{"formula": "MoN", "sg": "P63/mmc", "case": "+1% biaxial strain in the (0001) plane", "xc": "LDA", "lattice constant a [Å]": 2.846, "lattice constant c [Å]": 11.16, "density [g/cm³]": 9.325, "mean distance to the nearest neighbour [Å]": 2.142, "shortest distance from Mo to its first shell of neighbours [Å]": 2.127, "longest distance from Mo to its first shell of neighbours [Å]": 2.185, "experiment": "unstrained MoN (hexagonal): density 9.2 g/cm³ (298 K)"}
{"formula": "Ga2 N1 P1", "sg": "P3m1, no. 156", "xc": "PBEsol", "lattice constant a [Å]": 3.513, "lattice constant c [Å]": 17.35, "density [g/cm³]": 4.956, "mean distance to the nearest neighbour [Å]": 2.087}
{"formula": "Mo1 S2 Se2 Ta1", "sg": "P-6m2, no. 187", "case": "+3% equibiaxial strain in (0001)", "xc": "PBE+D3(BJ)", "lattice constant a [Å]": 3.383, "lattice constant c [Å]": 12.24, "density [g/cm³]": 6.826, "mean distance to the nearest neighbour [Å]": 2.524, "shortest distance from Mo to its first shell of neighbours [Å]": 2.460, "longest distance from Mo to its first shell of neighbours [Å]": 2.460}
{"formula": "C3 Ta2 Ti1", "sg": "C2/m, no. 12", "case": "uniaxial strain ε = -4.5% along [100]", "xc": "PBEsol", "lattice constant a [Å]": 12.95, "lattice constant b [Å]": 3.137, "lattice constant c [Å]": 6.245, "density [g/cm³]": 11.92, "mean distance to the nearest neighbour [Å]": 2.099, "shortest distance from C to its first shell of neighbours [Å]": 2.069}